Simulation summary

Compound & Symmetry & System & Theory & Mean electron mass [m_e] \\
\hline
cubic CsCaBr$_3$ & - & - & PBEsol & 0.32 \\
BeBrCl & Pbam & -1% uniaxial strain along [001] & PBE+D3(BJ) & 0.60 \\
Cs2TiCl6 & Fm-3m & at 3 GPa & PBE & 2.46 \\
cubic perovskite RbPbI$_3$ & - & - & PBE & 0.18 \\
WSeTe & - & free-standing 2D crystal, strained +2% along both in-plane axes & PBEsol & 0.33 \\
Li$_2$SbNbO$_6$ & P4/mmm, No. 123 & - & PBE & 0.26 \\
ordered Cd$_{0.2}$Zn$_{0.8}$S & R3m, No. 160 & - & PBEsol & 0.16 \\
Ruddlesden-Popper Sr$_2$SnO$_4$ & I4/mmm, No. 139 & - & PBE+D3 & 0.36 \\